DFT results

Cs₂MgSnCl₆ [Fm-3m]; r²SCAN+rVV10; mass density 3.51 g/cm³; energy relative to competing phases 20 meV per atom; crystal binding energy relative to isolated atoms 3.49 eV atom⁻¹
SrCuBiTe [P4/nmm]; PBE; mass density 7.18 g/cm³; energy relative to competing phases 235 meV per atom; crystal binding energy relative to isolated atoms 3.16 eV atom⁻¹; N(E_F) 0.19 per eV per atom
LuYSb₂ [P4/mmm]; r²SCAN+rVV10; mass density 7.36 g/cm³; energy relative to competing phases 7 meV per atom; crystal binding energy relative to isolated atoms 4.94 eV atom⁻¹; N(E_F) 0.11 per eV per atom
RhAsO4 [I41md]; r2SCAN; mass density 6.70 g/cm³; energy relative to competing phases -7 meV per atom; crystal binding energy relative to isolated atoms 4.39 eV atom⁻¹
Bi₂GeWO₈ [I-4]; r2SCAN; mass density 8.58 g/cm³; crystal binding energy relative to isolated atoms 5.05 eV atom⁻¹
Cu₂IrCl₆ [R-3]; optB86b-vdW; mass density 4.71 g/cm³; energy relative to competing phases 16 meV per atom; N(E_F) 1.05 per eV per atom
LiPd2H [R-3m]; r2SCAN; mass density 8.05 g/cm³; energy relative to competing phases 141 meV per atom; crystal binding energy relative to isolated atoms 3.23 eV atom⁻¹; N(E_F) 0.26 per eV per atom
Li2TiS3 [Imm2]; r²SCAN+rVV10; mass density 2.67 g/cm³; energy relative to competing phases 26 meV per atom; crystal binding energy relative to isolated atoms 4.44 eV atom⁻¹
Ga₁₂P₁₀Se₂S [Imm2]; r2SCAN; mass density 4.23 g/cm³; energy relative to competing phases 2 meV per atom; crystal binding energy relative to isolated atoms 3.60 eV atom⁻¹
Cs₂TlBiI₆ [R-3]; r²SCAN+rVV10; mass density 4.96 g/cm³; energy relative to competing phases 28 meV per atom; crystal binding energy relative to isolated atoms 2.59 eV atom⁻¹
CaAlSi [P-6m2]; r2SCAN; mass density 2.36 g/cm³; energy relative to competing phases 5 meV per atom; crystal binding energy relative to isolated atoms 3.89 eV atom⁻¹; N(E_F) 0.36 per eV per atom
rock-salt ScSb; r2SCAN; mass density 5.44 g/cm³; energy relative to competing phases -228 meV per atom; crystal binding energy relative to isolated atoms 4.41 eV atom⁻¹; N(E_F) 0.14 per eV per atom; vs measured: cohesive energy 774 kJ/mol (heats of formation)
Rb₃F₅ [P4/mmm]; r2SCAN; mass density 3.42 g/cm³; energy relative to competing phases 45 meV per atom; crystal binding energy relative to isolated atoms 3.03 eV atom⁻¹
HfW₃N [P4/nmm]; r2SCAN; mass density 17.31 g/cm³; energy relative to competing phases 54 meV per atom; crystal binding energy relative to isolated atoms 7.72 eV atom⁻¹; N(E_F) 0.39 per eV per atom
FeGeSe2 [Pmn21]; r2SCAN; mass density 4.91 g/cm³; energy relative to competing phases 52 meV per atom; crystal binding energy relative to isolated atoms 3.67 eV atom⁻¹
Zr₃Be₃Si₂B [P-62m]; r2SCAN; mass density 4.98 g/cm³; energy relative to competing phases 16 meV per atom; crystal binding energy relative to isolated atoms 5.63 eV atom⁻¹; N(E_F) 0.23 per eV per atom
CaPd₂As₂ [I4/mmm]; r2SCAN; mass density 7.06 g/cm³; energy relative to competing phases 10 meV per atom; crystal binding energy relative to isolated atoms 4.00 eV atom⁻¹; N(E_F) 0.35 per eV per atom
ZrTiSb [I4/mmm]; r²SCAN+rVV10; mass density 7.07 g/cm³; energy relative to competing phases -51 meV per atom; crystal binding energy relative to isolated atoms 5.31 eV atom⁻¹; N(E_F) 0.56 per eV per atom
Tl₂HfCl₆ [Fm-3m]; r2SCAN; mass density 5.24 g/cm³; energy relative to competing phases -91 meV per atom; crystal binding energy relative to isolated atoms 3.82 eV atom⁻¹; vs measured: density 5.25 g/cm³
Sr₂Cu₃O₅ [Immm]; vdW-DF-cx; mass density 5.33 g/cm³; energy relative to competing phases 67 meV per atom; N(E_F) 0.31 per eV per atom
CsCdSb [P6₃/mmc]; r2SCAN; mass density 4.97 g/cm³; energy relative to competing phases -70 meV per atom; crystal binding energy relative to isolated atoms 1.97 eV atom⁻¹
Li2Ni2TiO5 [C2]; r²SCAN+U; mass density 4.87 g/cm³; energy relative to competing phases 15 meV per atom
HgIn2Se4 [I-4]; r2SCAN; mass density 6.02 g/cm³; energy relative to competing phases -28 meV per atom; crystal binding energy relative to isolated atoms 2.79 eV atom⁻¹; vs measured: density 6.331 g/cm³ (tetragonal, from X-ray lattice parameters)
Ba₁₅Be₄O₁₂Te₇ [P-3m1]; r2SCAN; mass density 4.85 g/cm³; crystal binding energy relative to isolated atoms 5.08 eV atom⁻¹
Cs₂WO₄ [R3m]; r2SCAN; mass density 4.07 g/cm³; energy relative to competing phases 77 meV per atom; crystal binding energy relative to isolated atoms 5.26 eV atom⁻¹
PbTeO₃ [P2₁/c]; r²SCAN+rVV10; mass density 7.39 g/cm³; energy relative to competing phases 43 meV per atom; crystal binding energy relative to isolated atoms 4.05 eV atom⁻¹; vs measured: PbTeO3 (plumbotellurite): density 7.16 g/cm³ (X-ray)
Pb₂SnCl₆ [P-62m]; vdW-DF-cx; mass density 5.65 g/cm³; energy relative to competing phases 19 meV per atom
KSnSb [R3m]; r²SCAN+rVV10; mass density 4.29 g/cm³; crystal binding energy relative to isolated atoms 2.83 eV atom⁻¹
TaGa₄ [Im-3m]; PBEsol; mass density 7.13 g/cm³; N(E_F) 0.90 per eV per atom
Li₂HgPd₂O₄ [C2/m]; r2SCAN; mass density 7.11 g/cm³; energy relative to competing phases 91 meV per atom; crystal binding energy relative to isolated atoms 3.59 eV atom⁻¹
LiI·H₂O [Pmma]; r²SCAN+D4; mass density 3.30 g/cm³; energy relative to competing phases -3 meV per atom; vs measured: LiI(H2O) (phase not stated): density 3.13 g/cm³
YGaS [P4/nmm]; r²SCAN+rVV10; mass density 4.97 g/cm³; crystal binding energy relative to isolated atoms 4.96 eV atom⁻¹; N(E_F) 0.512 per eV per atom